Calculated properties

AsSbSTe2, atomically thin sheet, biaxial in-plane strain ε = +1.6%
functional: LDA
remark: doubtful
electron affinity: 5.30 eV

CuMn2InTe4 in I-42m
functional: PBE
magnetic moment: 0.00 μB/atom